Relaxed structures from a DFT study of the reaction AlI3* → AlI2* + I* on Al/Ni-terminated NiAl(110) precovered with 3.2 PF3 per nm²

They can include metastable forms and reference structures, such as a clean host or a free molecule. Learned potentials proposed many of the starting structures, and made any amorphous part.

A slab (Al32F9Ni32P3), relaxed in rev-vdW-DF2 with the first 32 atoms held:
76
Lattice="9.9787 0 0 -3.3262 9.408 0 0 0 25" pbc="T T F"
Ni 0 0 6
Al 2.495 0 6
Ni 4.989 0 6
Al 7.484 0 6
Al -0.832 2.352 6
Ni 1.663 2.352 6
Al 4.158 2.352 6
Ni 6.652 2.352 6
Ni -1.663 4.704 6
Al 0.832 4.704 6
Ni 3.326 4.704 6
Al 5.821 4.704 6
Al -2.495 7.056 6
Ni 0 7.056 6
Al 2.495 7.056 6
Ni 4.989 7.056 6
Al 0.832 1.176 8.037
Ni 3.326 1.176 8.037
Al 5.821 1.176 8.037
Ni 8.316 1.176 8.037
Ni 0 3.528 8.037
Al 2.495 3.528 8.037
Ni 4.989 3.528 8.037
Al 7.484 3.528 8.037
Al -0.832 5.88 8.037
Ni 1.663 5.88 8.037
Al 4.158 5.88 8.037
Ni 6.653 5.88 8.037
Ni -1.663 8.232 8.037
Al 0.832 8.232 8.037
Ni 3.326 8.232 8.037
Al 5.821 8.232 8.037
Ni -0.003 0.01 10.022
Ni 1.67 2.347 10.018
Al -0.827 2.352 10.019
Ni -1.662 4.705 10.002
Al -2.496 7.063 10.034
Al -0.832 9.4 10.037
Ni 1.671 9.387 10.042
Al 4.168 2.369 10.077
Ni 6.642 2.366 10.05
Al 0.851 4.722 10.084
Ni 3.326 4.712 10.102
Al 5.801 4.691 10.081
Ni 0.029 7.047 10.061
Ni 4.963 7.06 10.062
Al 4.145 9.389 10.085
Al 2.494 7.053 10.155
Ni 8.348 1.222 11.932
Ni -0.015 3.481 11.939
Ni 3.306 1.138 11.951
Ni 6.653 5.899 11.953
Ni -1.649 8.242 11.97
Al 5.81 1.182 12.054
Al 2.476 3.468 12.101
Al 7.529 3.544 12.103
Al -0.9 5.886 12.081
Al 4.163 5.9 12.125
Al 5.887 8.236 12.105
Al 0.812 8.25 12.14
Al 0.837 1.166 12.191
Ni 5.001 3.537 12.25
Ni 1.595 5.833 12.288
Ni 3.382 8.277 12.296
P 5.18 3.495 14.33
P 1.242 5.603 14.337
P 3.599 8.613 14.348
F 8.13 0.073 14.901
F -0.007 4.77 14.855
F 6.499 2.902 14.992
F 4.145 2.684 15.203
F 5.159 4.842 15.155
F 0.98 6.879 15.242
F 2.453 9.355 15.152
F 2.311 4.903 15.269
F 3.789 7.394 15.34
